At the PBEsol level, Fe$_3$Pt$_2$PdNi$_6$ intermetallic (space group Pmm2) (at 7.5 GPa) shows a volume per atom of 11.5 Å^3/atom. According to LDA, SnPb$_2$S$_3$ (tin lead sulfide) (space group P$\bar{3}$m1) has a polycrystalline shear modulus in the Voigt-Reuss-Hill approximation of 37.57 GPa, a modulus of elasticity (Hill average) of 94.39 GPa, a C$_{11}$ of 112.2 GPa, a C$_{12}$ of 32.18 GPa, a C$_{13}$ of 49.21 GPa and a C$_{33}$ of 95.02 GPa. At the vdW-DF-cx level, Au$_5$SnSb (gold tin antimonide) (space group P4/mmm) shows a mean density of states in a window of roughly ±0.2 eV centred on E$_F$ of 0.412 states/eV per atom. According to PBEsol, TiVB2 (space group Pmc21) has a mean density of states in a window of roughly ±0.2 eV centred on E$_F$ of 0.429 states/eV per atom. At the HSEsol level, CaBeNH (space group P3m1) shows an electron band mass of 0.58 mₑ. At the PBEsol0 level, Pb$_3$Si$_3$N$_8$ (space group P$\bar{6}$) (-0.8% biaxial strain in the (0001) plane) shows a calculated lowest direct band-gap energy E$_{dir}$ of 2.046 eV. According to LDA+U, PrAgAl3 (space group I4mm) has a mean density of states in a window of roughly ±0.2 eV centred on E$_F$ of 3.015 states/eV per atom, a spin polarisation of the electronic states near the Fermi level of 90.83 % and a highest spin moment of any atom of 1.913 μB. At the PBEsol level, Sr$_3$Cu$_2$Zn$_2$As$_4$ (strontium copper zinc arsenide) (space group P$\bar{3}$m1) shows a mean density of states in a window of roughly ±0.4 eV centred on E$_F$ of 0.103 states/eV per atom.